Simulation summary

- Mg6CrVO8 (space group P4/mmm, tetragonal): HSE06 hybrid DFT theoretical Eg 1.42 eV
- SrSi7P10 (space group P1, triclinic): r2SCAN meta-GGA 45 component of the elastic stiffness tensor in Voigt notation -6.8 GPa, 46 component of the elastic stiffness tensor in Voigt notation 5.9 GPa, 56 component of the elastic stiffness tensor in Voigt notation -5.3 GPa
- SrPt2ZnGa2 (space group P-3m1, trigonal): r2SCAN meta-GGA closest Pt–Ga contact distance 2.50 Å, closest Pt–Zn contact distance 2.80 Å, closest Sr–Ga contact distance 3.35 Å
- La2TaIr4Si3 (space group P-4m2, tetragonal): r2SCAN meta-GGA unscreened Drude plasma energy 2.39 eV, smallest eigenvalue of the unscreened plasma frequency tensor 1.30 eV, first (lowest) plasmon energy 16.23 eV, total solar absorptance of an opaque surface 52 %, luminous transmittance T_lum for a 10 nm thin film 31 %, bandwidth of hyperbolic dispersion 0.00 eV